Mg3Se2Te [Imm2]
functional: GGA-PBEsol
volume per atom: 28.4 Å3/atom

MnOsSi4 [P4/mmm]
functional: GGA-PBEsol
volume per atom: 13.6 Å3/atom

ZrTe$_{2}$ [R$\bar{3}$m], pressurized to 4.5 GPa
functional: r2SCAN+D3(BJ)-ATM+SOC
N(E) within ~0.2 eV of E$_{F}$: 0.273 states/eV per atom
⟨v$_{F}$⟩: 5.677 10⁵ m/s

ScAgZnAl [F$\bar{4}$3m]
functional: PET-OMAD-S (machine-learned potential)
formation energy: -0.36 eV atom⁻¹